DFT results

## InAlS3 [R3m, rhombohedral], (0001) biaxial strain, ε = +2.25%
M08-SO results
calculated energy band gap: 4.90 eV

## AuAgIn4 [P4/mmm]
LAK results
calculated energy band gap: 0.00 eV

## V6CN2 [P-31m, trigonal], lattice parameters set to Ta6CN2 values
HSE06 hybrid DFT results
calculated energy band gap: 0.00 eV

## LuSeCl [F-43m, cubic]
HSE06 hybrid DFT results
calculated energy band gap: 3.09 eV

## Sn3S4Se2 [P3m1, trigonal]
HSE06+D3(BJ) results
calculated energy band gap: 1.63 eV

## ZrTa3Si2 [Fmm2, orthorhombic]
HSE06 hybrid DFT results
calculated energy band gap: 0.00 eV

## AsOBr [P4/nmm], on the lattice of SbOBr
DD-RSH-CAM results
calculated energy band gap: 1.72 eV

## AlZr4InC2 [P-6m2]
HSE06 hybrid DFT results
calculated energy band gap: 0.00 eV

## AlTaO4 (aluminum tantalate) [Cmmm, orthorhombic]
HSE06 hybrid DFT results
calculated energy band gap: 3.56 eV

## Ti2V2CN3 [Cmmm, orthorhombic]
HSE06 hybrid DFT results
calculated energy band gap: 0.00 eV

## Ga4P2AsSb [Pmm2]
r2SCAN meta-GGA results
calculated energy band gap: 0.83 eV

## K2MnCl4Br2 [I4/mmm, tetragonal], (001) biaxial strain, ε = +2.4%
DD-r²SCANH results
calculated energy band gap: 2.07 eV